Computed values

With HSE06 on r2SCAN geometries, we obtain for an O atom (bonded to 2 In and 1 Zn; 3.11 Å from the defect) at interstitial H (charge -1; as H on metal; nearest metals In at 1.8 Å, In at 2.8 Å, Zn at 3.1 Å, Ga at 3.1 Å and Zn at 3.3 Å) in a-InGaZnO4 (cooling rate 270 K/ps) (remark: such values missed their lab check; a learned potential made the glass; usually not the lowest form at this charge; the sign means little, as η is near 1) a nuclear quadrupole coupling constant C_Q of ¹⁷O of 5.54 MHz.

Calculations on tricarbonyl(1,3-cyclohexadiene)ruthenium adsorbed on a full inhibitor layer of (dimethylamino)trimethylsilane (bound by SiMe3(NMe2) + H* → SiC3H9* + C2H7N; 2.8 per nm²) on amorphous SiO2 surface with an OH density of 4.1 nm⁻² (1.45 nm² supercell, gas pressure 10 Pa) with transition-state theory on HSE06-D3(BJ)//r2SCAN+rVV10 (remark: not checked against measurements; one patch of a glass that a learned potential made; the slab has a lower form; with estimated vibrations) yield a log10 of the fractional coverage of physisorbed or chemisorbed intact molecules in equilibrium with the gas at 250 °C, not counting reactions of -9.5.